Computed values

PBEsol+D3(BJ) run on GaAl2P3 (C2221, orthorhombic) finished: formation energy = -0.46 eV per atom
SevenNet-l3i5+D3(BJ) (machine-learned potential) run on BaZrAs2O8 (C2/m, monoclinic) finished: formation energy = -2.19 eV per atom
DFT-PBEsol run on P3O4Br (P4/mmm, tetragonal) finished: wavenumber of the lowest-lying optical phonon at the Brillouin zone centre (negative if imaginary) = -395.0 cm^-1, R at 589 nm = 40.03 %, real part of the complex refractive index at 589 nm = 4.117, extinction coefficient at 589 nm = 1.129, real part of the complex refractive index at 193 nm = 1.817, extinction coefficient at 193 nm = 2.143
rVV10 run on RhRu (Pm-3m, cubic), with the lattice vectors of RhAl (remark: without LO-TO splitting) finished: highest phonon wavenumber at q = 0 (without LO–TO splitting) = 190 cm^-1
MS-PBEl run on TaNb5Ir2 (I4/mmm, tetragonal) finished: density of states within about 0.2 eV of the Fermi energy = 0.811 states/eV per atom
TM run on CdPt5P (P4/mmm, tetragonal) finished: formation energy = -0.36 eV per atom
rigid-ion Morse (force field) run on ilmenite-type MgSnO3 (R-3) finished: atomic volume = 11.5 A^3/atom
DFT-r2SCAN run on Sc2SbTe (R-3m) finished: mass per unit volume = 5.512 g/cm^3, mean nearest-neighbour distance = 2.920 angstrom, a-axis lattice constant = 4.160 angstrom, c-axis length = 20.46 angstrom, Te-site bond length averaged over the 6 nearest neighbours = 2.999 angstrom
DFT-HSE06 run on SrAg2S2 (P-3m1, trigonal) finished: wavenumber of the lowest-lying optical phonon at the Brillouin zone centre (negative if imaginary) = 65.39 cm^-1
HISS run on WIrTiAl (F-43m, cubic) finished: density of states within about 0.2 eV of the Fermi energy = 0.333 states/eV per atom, spin polarisation near the Fermi level = -78.63 %, modulus of rigidity (Hill average) = 116.5 GPa, VRH Young's modulus = 300.0 GPa, c11 = 362.3 GPa, c12 = 171.0 GPa
DFT-PBEsol run on Ga4In2N2Sb3As (P1, triclinic) finished: density of states within about 0.4 eV of the Fermi energy = 0.085 states/eV per atom, modulus of rigidity (Hill average) = 34.90 GPa, VRH Young's modulus = 89.95 GPa, highest phonon frequency at q = 0 for the cell used in the calculation = 590.8 cm^-1, formation energy referenced to the Imm2 phases of Ga2InNSb2 and Ga2InNAs2 = 11.97 meV atom⁻¹, Hill-averaged Poisson ratio = 0.289
optB88-vdW run on TiSeTe (P63mc) finished: density of states within about 0.2 eV of the Fermi energy = 0.446 states/eV per atom
EV93 run on Rb2VF4 (I4/mmm, tetragonal), (001)-plane biaxial strain: +0.5% finished: net magnetization = 0.00 μB/atom
DFT-r2SCAN run on platinum monogermanide (PtGe) (C2/m, monoclinic), under 2 GPa finished: mass per unit volume = 12.43 g/cm^3, mean nearest-neighbour distance = 2.417 angstrom, Pt-site bond length averaged over the 4 nearest neighbours = 2.535 angstrom
DFT-PBEsol run on Ba2SrCaS4 (Cmmm, orthorhombic) finished: theoretical E_gap = 2.05 eV
DFT-PBEsol run on ScB4N5 (I-4m2, tetragonal) finished: density of states within about 0.2 eV of the Fermi energy = 0.217 states/eV per atom
DFT-PBEsol run on Ag2CdZrTe4 (I-42m, tetragonal) finished: c13 = 41.16 GPa, c33 = 52.16 GPa, c44 = 7.92 GPa, Hill-averaged Poisson ratio = 0.427, longitudinal wave speed c_L in a polycrystal = 3.057 km s⁻¹, aggregate shear-wave velocity V_S = 1.089 km s⁻¹
DFT-HSE06 run on LaY2O4I (P4/mmm, tetragonal), with the lattice vectors of LaSb2O4I (remark: without LO-TO splitting) finished: highest phonon wavenumber at q = 0 (without LO–TO splitting) = 564 cm^-1
DFT-r2SCAN run on Ca4SnP (P4/mmm) finished: formation energy = -0.88 eV per atom
DFT-HSE06 run on B20 nickel monosilicide (P213, cubic) finished: wavenumber of the lowest-lying optical phonon at the Brillouin zone centre (negative if imaginary) = 107.5 cm^-1
bond-order (force field) run on CdZn3Te4 (R3m), +3% uniaxial strain along [11-20] finished: energy relative to the unstrained structure = 3.276 meV atom⁻¹, uniaxial stress (+ tensile, − compressive) = 1.255 GPa
TM run on ZrNbTa2Ge2 (P4mm) finished: theoretical E_gap = 0.00 eV
HSE12s run on titanium arsenide (TiAs) (P-6m2, hexagonal), -3% (0001) biaxial strain, out-of-plane dimension fixed finished: density of states within about 0.2 eV of the Fermi energy = 0.204 states/eV per atom, spin polarisation near the Fermi level = 14.97 %, largest local magnetic moment (spin contribution) = 0.681 Bohr magnetons, energy relative to the unstrained structure = 26.60 meV atom⁻¹, average in-plane stress (σ_xx + σ_yy)/2 (tensile > 0) = -8.848 GPa
DFT-r2SCAN run on PbSn2Te2Se (C2) (remark: doubtful) finished: direction-averaged hole mass m_h (harmonic mean) = 0.082 mₑ
DFT-PBEsol run on CuIrSiS4 (Imma, orthorhombic), with the lattice vectors of CuIrGeS4 finished: theoretical E_gap = 1.12 eV
DFT (LDA) run on Li2MgZnBi2 (P-4m2, tetragonal) finished: atomic volume = 23.3 A^3/atom
r²SCAN+D3(BJ) run on Fr2Ga2Bi2O (C2/m) (remark: doubtful: the gap is so narrow that the bands may be inverted) finished: electron band mass = 0.18 mₑ
DFT-PBEsol run on Mg4ZnO5 (R-3m, rhombohedral) finished: Debye temperature from elastic wave velocities = 784.4 K
SCAN run on MgPtPdGe (Pmmm, orthorhombic) finished: density of states within about 0.2 eV of the Fermi energy = 0.423 states/eV per atom, average v_F = 6.508 10⁵ m/s
DFT-PBEsol run on Ca4NAsTe (Cmcm, orthorhombic) (remark: doubtful) finished: average electronic part of the relative permittivity = 8.323, Tr(κ_L)/3 at 300 K = 1.939 W/m·K, direction-averaged lattice contribution to the thermal conductivity at 300 K with every element isotopically pure = 1.950 W/m·K, long-wavelength refractive index n_∞ averaged over polarisation directions = 2.885
DFT-r2SCAN run on Cu3Ir (I4/mmm) finished: wavenumber of the lowest-lying optical phonon at the Brillouin zone centre (negative if imaginary) = 141.8 cm^-1, phonon contribution to the basal-plane electrical resistivity at 300 K = 16.78 μΩ-cm, e-ph resistivity at 300 K (I ∥ c) = 32.06 μΩ-cm, e-ph coupling constant = 0.208, electronic MFP λ_e (T = 300 K) = 8.049 nm
HSE06+D3(BJ) run on Sn3S2Se4 (P3m1, trigonal), +0.5% [0001] uniaxial strain finished: theoretical E_gap = 1.34 eV